DFT results

crystal & case & functional & remark & result \\
\hline
the aqueous cleavage of the In-N bond of In(OH)F(H2O)-NHIn(OH)2(H2O) (a cluster model of InN) by water & 3 further explicit waters, in pure water, hydrolysis & ωB97M-V/SMD//B3LYP-D4 & this method missed its lab check; includes the metal's uptake of water; the metal may hold too few waters; forms with a further bridge, which can be much lower, were left out & electronic energy of the transition state relative to the separated reactants (In-N breaks and H transfer) -44.8 kJ/mol \\
GeH(SiH3)2-H cluster modelling SiGe, with its Ge-H bond oxidized by H2O2 + F⁻ in aqueous solution & one-step oxidation mechanism, with 3 additional explicit waters, etchant as a preformed complex at 1 M & ωB97M-V/SMD//B3LYP-D4 & this method missed its lab check; probably too high, as this functional overestimates saddles with a long O-O bond & electronic energy of the transition state relative to the separated reactants (Ge-O forms, H-O forms, Ge-H breaks, O-O breaks and H transfer) 124.8 kJ/mol \\